Simulation summary

1. monolayer WSSe (S side down) on ZrC(100): r²SCAN+rVV10 with HSE06 band edges (remark: this method failed a lab check: a barrier's change between two contacts, against spectra) Schottky barrier Φn 0.193 eV, Schottky barrier Φp 1.74 eV
2. P42/mnm TaO2(100) on Pnma LaBO3(100), fit 4: r²SCAN+rVV10 with HSE06 band edges (remark: this method failed a lab check: a barrier's change between two metals on one substrate) Schottky barrier Φn 2.22 eV, Schottky barrier Φp 4.52 eV